First-principles data

InGaZnO$_4$ in a low-density amorphous state at 4.75 g/cm³, In atom (neighbours O at 2.08, 2.12, 2.19, 2.28, 2.37 and 2.37 Å; nearest metal Zn at 3.13 Å; 2.61 Å from the defect) at interstitial H (charge +1; as a hydroxyl; nearest metals In at 2.6 Å, In at 2.6 Å, Zn at 2.8 Å, In at 2.8 Å and Zn at 3.0 Å); DFT-r2SCAN (remark: not checked against measurements; a learned potential made the glass; without the cell's charged background, about 0.2 eV higher per unit of positive charge; with the core hole its sign may differ); initial-state In 1s binding energy relative to the average for indium in the defect-free film: 0.56 eV; initial-state contribution to the In 1s binding energy shift, referenced to the same atom with no defect present: 0.36 eV